Computed values

formula & symmetry & theory & remark & result \\
\hline
monoclinic Hg$_4$MgTe$_6$Zn & Cm & PET-OMat-S+D3(BJ) (machine-learned potential) & without LO-TO splitting & top zone-centre optical mode 259 cm⁻¹ \\
Ir3Ni2 & R-3m & PET-OMat-S (machine-learned potential) & - & frequency of the lowest Γ-point optical mode (negative values denote imaginary frequencies) 59.05 cm⁻¹ \\